At the RPBE level, the coincidence interface of Cu(111) with O-terminated α-quartz SiO2(0001) (lattices matched 4:1 by surface cells, in-plane rotation 0°, SiO2 lattice strained to fit by 2.8% and 2.8%) (remark: the same calculation in r2SCAN missed its lab check; an idealized interface; the bare oxygen-rich face may have a lower form; the clean interface may be only metastable) shows a work of adhesion, Wad of 2.77 J/m2 and a work of separation along the original interface plane, each face keeping its interfacial atoms of 3.13 J/m2. According to PBEsol, the C54 TiSi2(001) / 4 atomic planes of bcc Ta(110) / bcc Mo(110) junction (listed from the bottom up, matched at 6:15:16 surface cells, strained by up to 4%, each crystal's close-packed rows turned from the last one's by 1° then 0°, with a the shortest axis and c the longest) (remark: the same calculation in r2SCAN missed its lab check; an idealized interface) has a work of adhesion (between the lower TiSi2 and the Ta) of 4.28 J/m² and a work of adhesion between the Ta and the upper Mo of 5.35 J/m2. At the r²SCAN level, the N-terminated rock-salt TiN(111) / bcc W(110) junction (from bottom to top, 9:10 cell coincidence, strain no more than 0.9%, close-packed rows aligned) (remark: this method missed its lab check; an idealized interface) shows a Wad (W on TiN) of 4.47 J/m2. At the PBEsol level, the CsCl-type RuSi(110) / 7 atomic planes of N-terminated rock-salt TiN(111) / CsCl-type RuSi(110) junction (listed from the bottom up, matched at 7:11:7 surface cells, strained by up to 2.6%, each crystal's close-packed rows turned from the last one's by 17° then 17°) (remark: the same calculation in r2SCAN missed its lab check; an idealized interface) shows a work of adhesion (between the lower RuSi and the TiN) of 2.00 J/m² and an adhesive work between TiN and the RuSi above it of 1.93 J/m2. At the PBEsol level, the bcc Mo(110) / CrB-type ZrAl(001) junction (listed from the bottom up, matched at 14:5 surface cells, strained by up to 2.1%, each crystal's close-packed rows turned from the last one's by 7°) (remark: the same calculation in r2SCAN missed its lab check; an idealized interface; a lower structure may exist) shows a work of adhesion between lower molybdenum and upper ZrAl of 3.98 J/m2. According to RPBE, the bcc Mo(110) / bcc W(110) junction (the lowest in energy of 3 small samples, listed from the bottom up, strained by up to 0.3%, close-packed rows parallel, with about 50% of the atoms exchanged at random between the two interfacial planes) (remark: the same calculation in r2SCAN missed its lab check; the mixing is imposed, and needn't be stable) has a work of adhesion between Mo (bottom) and W (top), including the demixing energy of 5.78 J/m2. According to vdW-DF-cx, the bcc W(110) / one sheet of graphene / fcc Cu(111) junction (bottom first, surface-cell ratio 7:9:9, strained no more than 2.6%, each crystal rotated 6° then 0° from the previous one measured between close-packed rows, zigzag rows of the sheet) (remark: the same calculation in r2SCAN missed its lab check; an idealized interface) has a work of adhesion (between the lower W and the graphene) of 1.53 J/m² and a work of adhesion (between the graphene and the upper Cu) of 0.77 J/m². At the r2SCAN+rVV10 level, the C54 TiSi2(001) / one sheet of graphene / bcc Mo(110) junction (listed from the bottom up, matched at 7:28:21 surface cells, strained by up to 2.9%, each crystal's close-packed rows turned from the last one's by 7° then 4°, with a the shortest axis and c the longest, taking the sheet's zigzag rows) (remark: the same calculation in r2SCAN missed its lab check; an idealized interface; it has moments that may be an artifact) shows a work of adhesion (between the lower TiSi2 and the graphene) of 0.67 J/m² and a work of adhesion (between the graphene and the upper Mo) of 1.12 J/m². At the r2SCAN+rVV10 level, the coincidence interface of Cu(111) with O-terminated α-Al2O3(0001) (matched at 13:4 surface cells, rotated by 13.9°, Al2O3 strained by -4.2% and -4.2%) (remark: the same calculation in r2SCAN missed its lab check; an idealized interface; the partner is strained, as a thick film wouldn't be; the bare oxygen-rich face may have a lower form) shows a work of adhesion, Wad of 5.41 J/m2 and a work of separation along the original interface plane, each face keeping its interfacial atoms of 5.98 J/m2. According to r2SCAN+rVV10, the coincidence interface of tetragonal MoSi2(110) with β-Si3N4(0001) (lattices matched 3:1 by surface cells, in-plane rotation 29.9°, Si3N4 lattice strained to fit by 3.1% and 2.8%) (remark: the same calculation in r2SCAN missed its lab check; an idealized interface; a lower structure may exist) has a work of adhesion, Wad of 2.69 J/m2 and a work of separation along the original interface plane, each face keeping its interfacial atoms of 2.69 J/m2. According to r²SCAN, the fcc Cu(111) / I4/mmm Al4Ca(100) junction (listed from the bottom up, matched at 26:3 surface cells, strained by up to 2%, each crystal's close-packed rows turned from the last one's by 8°) (remark: this method missed its lab check; an idealized interface) has a work of adhesion between lower copper and upper Al4Ca of 2.21 J/m2. At the PBEsol level, the N-terminated rock-salt TiN(111) / MnP-type NiSi(010) junction (bottom layer named first, 15:4 surface-cell coincidence, residual strain ≤ 3%, close-packed rows at 6° to those of the preceding crystal) (remark: the same calculation in r2SCAN missed its lab check; an idealized interface) shows a work of adhesion between TiN (bottom) and NiSi (top) of 2.88 J/m2. According to RPBE, the fcc Cu(111) / B20 RhSi(001) junction (listed from the bottom up, matched at 15:4 surface cells, strained by up to 2.4%, each crystal's close-packed rows turned from the last one's by 6°) (remark: the same calculation in r2SCAN missed its lab check; an idealized interface) has a work of adhesion between lower copper and upper RhSi of 1.60 J/m2. At the r²SCAN level, the fcc Ir(111) / D022 Al3Ti(112) junction (bottom layer named first, 13:3 surface-cell coincidence, residual strain ≤ 2.3%, close-packed rows at 21° to those of the preceding crystal) (remark: this method missed its lab check; an idealized interface; it has moments that may be an artifact) shows a work of adhesion between lower iridium and upper Al3Ti of 4.38 J/m2. According to RPBE, the Si-terminated fluorite NiSi2(111) / 7 atomic planes of N-terminated rock-salt TaN(111) / Si-terminated fluorite NiSi2(111) junction (lowest layer named first, shared in-plane supercell holding 3:4:3 surface cells, peak strain 3%, angle between close-packed rows across the lower interface 30°, across the upper 30°, metal on both sides oriented alike) (remark: the same calculation in r2SCAN missed its lab check; an idealized interface) has an adhesive work between TaN and the NiSi2 above it of 0.46 J/m2. According to RPBE, the hcp Ru(0001) / 1 atomic plane of rock-salt TiN(001) / hcp Ru(0001) junction (layers named in order from the bottom, domain matching 16:11:16 in surface cells, strain within 2.1%, close-packed rows offset in azimuth by 4° then 4° relative to the preceding layer) (remark: the same calculation in r2SCAN missed its lab check; an idealized interface; a layer is distorted or partly rebuilt; a lower structure may exist) has an adhesion energy per unit area at the upper Ru/TiN interface of 1.83 J/m2.